Simulation summary

crystal & space group & system & theory & remark & result \\
\hline
In single atom + V_Se(top) in free-standing 1T-HfSe$_{2}$ monolayer & - & - & r2SCAN+rVV10 & this method missed its lab check & E$_{ads}$ at the most favorable site, referenced to the isolated atom, positive for binding 2.29 eV; relative energy of the permeation transition state (reference: isolated atom) 0.72 eV; E$_{f}$ at the lowest-energy site (μ_In = bulk In) 0.36 eV; energy change on moving one In atom from the bulk to the transition state for crossing the sheet 3.36 eV; energy relative to an adatom on the pristine sheet at its deepest site -0.12 eV; energy relative to an adatom on the pristine sheet at the transition state for passing through 2.89 eV \\
Cu adatom on a free-standing 1H-MoS$_{2}$ monolayer with a V_S2 column vacancy (top and bottom S of the same column missing) & - & - & r2SCAN+rVV10 & this method missed its lab check & E$_{ads}$ at the most favorable site, referenced to the isolated atom, positive for binding 3.13 eV; relative energy of the permeation transition state (reference: isolated atom) -0.13 eV; E$_{f}$ at the lowest-energy site (μ_Cu = bulk Cu) 1.01 eV; energy change on moving one Cu atom from the bulk to the transition state for crossing the sheet 4.00 eV; energy relative to an adatom on the pristine sheet at its deepest site -1.35 eV; energy relative to an adatom on the pristine sheet at the transition state for passing through 1.65 eV \\
cubic Cu & Fm$\bar{3}$m & C_i–Cl_Cu defect pair, supercell of 108 sites, pair distance 3.93 Å, 1 shared host neighbour, C with 6 neighbouring Cu & RPBE on rescaled r2SCAN geometries & not checked against measurements; may not be converged with the k-mesh & binding energy (positive for attraction) 0.006 eV \\
isolated Ru atom on suspended single-layer h-BN containing a hexavacancy (one hexagonal ring removed) & - & - & r2SCAN+rVV10 & this method missed its lab check & E$_{ads}$ at the most favorable site, referenced to the isolated atom, positive for binding 6.18 eV; E$_{f}$ at the lowest-energy site (μ_Ru = bulk Ru) 0.49 eV; energy relative to an adatom on the pristine sheet at its deepest site -5.29 eV \\
one Y adatom on free-standing graphene with a V2(H)4 divacancy, i.e. one H bonded to each of the 4 rim atoms & - & - & HSE06+rVV10 on r2SCAN+rVV10 geometries & the same calculation in r2SCAN+rVV10 missed its lab check & E$_{ads}$ at the most favorable site, referenced to the isolated atom, positive for binding 2.83 eV; relative energy of the permeation transition state (reference: isolated atom) -0.57 eV; energy relative to an adatom on the pristine sheet at its deepest site -1.14 eV; energy relative to an adatom on the pristine sheet at the transition state for passing through 1.12 eV \\
one antimony atom on an unsupported 1T-HfS$_{2}$ monolayer with two sulfur vacancies, one on each side, at the closest possible distance & - & - & r2SCAN+rVV10 & this method missed its lab check; may not be converged & E$_{ads}$ at the most favorable site, referenced to the isolated atom, positive for binding 4.38 eV; relative energy of the permeation transition state (reference: isolated atom) -1.91 eV; E$_{f}$ at the lowest-energy site (μ_Sb = bulk Sb) -1.59 eV; energy change on moving one Sb atom from the bulk to the transition state for crossing the sheet 0.88 eV; energy relative to an adatom on the pristine sheet at its deepest site -3.91 eV; energy relative to an adatom on the pristine sheet at the transition state for passing through -1.44 eV \\
one Li atom on free-standing monolayer 1H-WS2 with one S vacancy in the upper face & - & - & HSE06+rVV10 on r2SCAN+rVV10 geometries & the same calculation in r2SCAN+rVV10 missed its lab check & E$_{ads}$ at the most favorable site, referenced to the isolated atom, positive for binding 2.51 eV; energy relative to an adatom on the pristine sheet at its deepest site -1.09 eV \\
Ag & Fm-3m & In-Pd pair (In on Ag's site and Pd on Ag's site), 108-site supercell, 4.12 Å apart, on lattice sites 4.11 Å apart, sharing 4 host neighbours & r2SCAN meta-GGA & this method missed its lab check on indium's pairs in Cu and Ag; may not be converged with the k-mesh & binding energy (positive for attraction) -0.023 eV \\
one W atom on free-standing monolayer 1H-WS2 with a vacancy of one W and three of its S neighbours (cut from the upper face) & - & - & HSE06+rVV10 on r2SCAN+rVV10 geometries & the same calculation in r2SCAN+rVV10 missed its lab check & E$_{ads}$ at the most favorable site, referenced to the isolated atom, positive for binding 9.58 eV; energy relative to an adatom on the pristine sheet at its deepest site -8.22 eV \\
one Sc adatom on free-standing graphene containing a V3 triple vacancy & - & - & r2SCAN+rVV10 & this method missed its lab check & E$_{ads}$ at the most favorable site, referenced to the isolated atom, positive for binding 7.40 eV; relative energy of the permeation transition state (reference: isolated atom) -7.32 eV; E$_{f}$ at the lowest-energy site (μ_Sc = bulk Sc) -3.21 eV; energy change on moving one Sc atom from the bulk to the transition state for crossing the sheet -3.13 eV; energy relative to an adatom on the pristine sheet at its deepest site -5.85 eV; energy relative to an adatom on the pristine sheet at the transition state for passing through -5.77 eV \\
tetragonal CuAl$_{2}$ & I4/mcm & complex of two titanium atoms replacing two aluminum atoms, theta-phase crystal structure, 96 atomic sites per supercell & PBEsol on rescaled r2SCAN geometries & not checked against measurements & binding energy (most stable structure identified, positive for attraction and negative for repulsion) 0.146 eV \\
individual Al atom on substrate-free graphene with an isolated C monovacancy & - & - & RPBE on r2SCAN+rVV10 geometries & the same calculation in r2SCAN+rVV10 missed its lab check & E$_{ads}$ at the most favorable site, referenced to the isolated atom, positive for binding 4.90 eV; relative energy of the permeation transition state (reference: isolated atom) -3.16 eV; energy relative to an adatom on the pristine sheet at its deepest site -4.25 eV; energy relative to an adatom on the pristine sheet at the transition state for passing through -2.51 eV \\
Mo single atom + V_Se(top) in free-standing 1T-HfSe$_{2}$ monolayer & - & - & RPBE on r2SCAN+rVV10 geometries & the same calculation in r2SCAN+rVV10 missed its lab check & E$_{ads}$ at the most favorable site, referenced to the isolated atom, positive for binding 3.05 eV; relative energy of the permeation transition state (reference: isolated atom) -1.36 eV; energy relative to an adatom on the pristine sheet at its deepest site -0.21 eV; energy relative to an adatom on the pristine sheet at the transition state for passing through 1.49 eV \\
cubic Al & Fm$\bar{3}$m & defect pair of ruthenium and off-center fluorine, each replacing one aluminum atom,, separated by 3.44 Å, their lattice sites by 4.88 Å, 2 host atoms adjacent to both, 3 Al around F, 108-site supercell & r2SCAN meta-GGA & this method missed its lab check on indium's pairs in Cu and Ag; may include binding to the vacancy beside F; may not be converged with the k-mesh & binding energy (positive for attraction) 0.107 eV \\
one Ru atom on substrate-free monolayer 1H-WS$_{2}$ with one vacant W site & - & - & rev-vdW-DF2 on r2SCAN+rVV10 geometries & the same calculation in r2SCAN+rVV10 missed its lab check & E$_{ads}$ at the most favorable site, referenced to the isolated atom, positive for binding 10.62 eV; relative energy of the permeation transition state (reference: isolated atom) -5.62 eV; energy relative to an adatom on the pristine sheet at its deepest site -7.75 eV; energy relative to an adatom on the pristine sheet at the transition state for passing through -2.74 eV \\
one Al atom on free-standing monolayer 1H-MoTe2 with one Te vacancy in the upper face & - & - & rev-vdW-DF2 on r2SCAN+rVV10 geometries & the same calculation in r2SCAN+rVV10 missed its lab check & E$_{ads}$ at the most favorable site, referenced to the isolated atom, positive for binding 3.67 eV; relative energy of the permeation transition state (reference: isolated atom) -0.48 eV; energy relative to an adatom on the pristine sheet at its deepest site -2.34 eV; energy relative to an adatom on the pristine sheet at the transition state for passing through 0.85 eV \\